formula, space group, theory, onset of direct absorption at 1 per μm [eV], calculated onset above band gap [eV], onset of direct absorption at 10 per μm [eV], direct absorption at 589 nm [per μm], efficiency of an ideal solar cell 0.5 μm thick by direct absorption [%]
CsBaF₃, C2/c, r2SCAN shifted to the HSE06 gap, 8.04, 0.46, 9.07, 0.00, 0.0
NaBaPS₄, P2₁/m, r2SCAN+rVV10 shifted to the HSE06 gap, 4.01, 0.62, 4.66, 0.00, 0.2
MnAl₂Se₃S, P1, r2SCAN shifted to the HSE06 gap, 3.59, 0.10, 4.02, 0.00, 0.9
K2SrP2O7, P21/c, r2SCAN shifted to the HSE06 gap, 7.78, 1.08, 8.62, 0.00, 0.0